Calculations on the reaction [C5H7O2]* + Hf(NMe2)4 → NMe2* + [C5H7O2]Hf(NMe2)3 (Hf(NMe2)4 = tetrakis(dimethylamido)hafnium) at a full inhibitor layer of acetylacetone (enol) (bound by Hacac + NH2* → C5H7O2* + NH3; 3.4 per nm²), less one molecule per cell, on amorphous Si3N4 with 4.3 NH2 and 4.3 NH per nm² (1.16 nm² cell, gas at 10 Pa) with transition-state theory on rev-vdW-DF2//r2SCAN+rVV10 (remark: not checked against measurements; from a constrained structure, not a true saddle; its edge-sharing tetrahedra may be unusually reactive; one patch of a glass that a learned potential made; the slab has a lower form; with estimated vibrations) yield a base-10 logarithm of the unimolecular rate constant from the adsorbed state in s⁻¹ at 250 °C of -26.8.
Calculations on the gas-phase dissociative ionization e⁻ + Ga(C5Me5)Me2 → Ga(C5Me5)Me⁺ + CH3 + 2 e⁻ with B2GP-PLYP-D3(BJ)//ωB97X-D3(BJ) (remark: not checked against measurements) yield a thermochemical onset at 0 K of 7.83 eV.
Calculations on the reaction O2* → 2 O* on Si-terminated TaSi2(10-12) with rev-vdW-DF2 (remark: this method missed its lab check; it probably has a faster way to split; no saddle, as the path falls straight to the products; a reactant or product has no intact minimum) yield an E_max of the proposed path vs. gas-phase reactant of -2.86 eV.
Calculations on a (111)-oriented rock-salt MgO/BeO superlattice (period of 2 + 1 cation planes, relaxed to zero stress) with HSE06 on r2SCAN+rVV10 geometries (remark: not checked against measurements; the rock-salt cell is probably only metastable; the rock-salt cell is far from its ideal form) yield a formation energy from 0.667 MgO (rock salt) + 0.333 BeO (wurtzite) of 339.1 meV per formula unit.
Calculations on CaTiO₃ (perovskite, 8 f.u. cell, 2 Y in place of Ca, 2 Al in place of Ti) (one quasirandom arrangement, vanishing stress tensor, sp. gr. P1) with LDA (remark: not checked against measurements) yield a calculated E_g of 2.42 eV.
With LAK on r2SCAN geometries, we obtain for an O atom (bonded to 2 In and 1 Zn; to 2 In and 2 Zn without the defect; 3.54 Å from the defect) at interstitial H (charge -1; as a hydroxyl; nearest metals Ga at 2.5 Å, Zn at 2.7 Å, In at 2.8 Å, Ga at 3.4 Å and Zn at 3.6 Å) in a-In–Ga–Zn–O with cation ratio In:Ga:Zn = 1:1:4 (remark: such values missed their lab check; a learned potential made the glass; metals trap two of the electrons, and in HSE06 such forms are almost never as stable as charge +1; includes a lasting rearrangement of the glass; the sign means little, as η is near 1) a NQCC C_Q for ¹⁷O of 3.54 MHz.
With harmonic transition-state theory on r2SCAN+rVV10//rev-vdW-DF2, we obtain for the loss of one O atom from adsorbed COOH to the Co(0001) surface, leaving COH* and O* (remark: the same calculation in rev-vdW-DF2 missed its lab check on barriers) a log10 of the rate constant of the forward reaction in s⁻¹ at 200 °C of 3.5, a log10 of the rate constant of the forward reaction in s⁻¹ at 300 °C of 5.1, a log10 of the rate constant of the forward reaction in s⁻¹ at 400 °C of 6.3 and a base-10 logarithm of the per-site reverse rate constant in s⁻¹ at 300 °C and unit coverages of 3.4.
With RPBE//r2SCAN+rVV10, we obtain for the reaction HF(g) → HF(surface, split or whole) on (0001) face of low quartz (SiO₂), initially adsorbate-free and closed by Si–O–Si linkages, with HF adsorbed to an areal density of 1.4 nm⁻² (1.44 nm² slab cell) (remark: not checked against measurements; a rebuilt layer, which a real surface needn't reach) a mean differential reaction energy over the range from zero to this coverage of -1.17 eV and a mean differential reaction energy over the coverage step from 0.7 per nm² to this coverage of -1.15 eV.